r²SCAN-D4/SMD//B3LYP-D4 predicts that Si–N bond cleavage in Si(NHSiH3)2(NH2)-NH2 (a silicon nitride cluster model) by OH⁻ with N(CH3)4⁺ in aqueous solution (1 M pre-complexed etchant, +3 explicit H2O, associative route) (remark: this method missed its lab check; in ωB97M-V/SMD it lies below a neighboring minimum, so is no barrier from that side) has a ΔG‡(TS2, H transfer) measured from the separated reactants at 25 °C of 17.7 kJ/mol. r²SCAN+rVV10 gives a 5-atom Fe cluster on α-cristobalite SiO2(101) with 4.9 single silanols per nm² (remark: this method missed its lab check; reactions weren't searched for, so a lower one may exist) an energy of a surface-bond-breaking form relative to the ground-state intact form of -1.67 eV. r²SCAN+rVV10 predicts that diamond(111), with one H on each top C atom, after replacing 1.1 H per nm² by F (0.88 nm² cell) (remark: this method missed its lab check on level shifts) has a valence band maximum of the slab's upper half relative to vacuum of -4.13 eV and a local LUMO energy in the slab's upper half (vacuum level as zero) of -0.51 eV. LAK on r²SCAN geometries predicts that an O atom (bonded to 2 In and 1 Ga; 2.66 Å from the defect) at interstitial H (charge -1; as a hydroxyl; nearest metals Ga at 2.4 Å, Ga at 2.4 Å, Ga at 2.5 Å, In at 2.6 Å and Ga at 3.1 Å) in amorphous InGaO_x (In/Ga = 1/2) (remark: such values missed their lab check; a learned potential made the glass; metals trap two of the electrons, and in HSE06 such forms are almost never as stable as charge +1; includes a lasting rearrangement of the glass) has a C_Q(¹⁷O) of 4.41 MHz. B3LYP-D4/C-PCM gives the first reaction intermediate as aqueous H2O2 oxidizes the In-As bond of In(OH)2(H2O)-AsH2 (an InAs cluster model) (4 further explicit waters, etchant at 1 mol/L, multistep oxidation; at this point: with the bond whole and no new group other than water on the metal after the oxidant has split) an internuclear distance of the scissile In–As bond to the leaving group of 2.629 Å. RPBE//r²SCAN+rVV10 gives the reaction Zr* + F* + HI(g) → ZrI* + HF(g) at a top Zr atom (originally bonded to 6 F; already out on the surface, 6.4 Å from its lattice site) on fluorinated (-111)-oriented slab of monoclinic ZrO2 with 18.0 × 10¹⁴ fluorine atoms per cm² (on a reconstructed surface, cell area 1.33 nm²) (remark: not checked against measurements; the surface has many rebuilt forms, and lower ones may exist; the surface is metastable, as it has a lower form) a ΔE_uptake of the ligand of 0.50 eV. B3LYP-D4/C-PCM gives H2PO4⁻-mediated cleavage of the Si-O bond of Si(OH)2F-OH in water (3 additional explicit H₂O, etchant at 1 mol L⁻¹, associative reaction path) (remark: this method missed its lab check) a Gibbs free energy increase at 25 °C between the two points that define the ωB97M-V barrier of 43.8 kJ/mol. RPBE gives ZnS in P6_3mc (B4 structure, fully relaxed (pure) shear in the (0001)[1-100] system) (remark: not checked against measurements) a γ_eng at τ_peak of 29.9 %.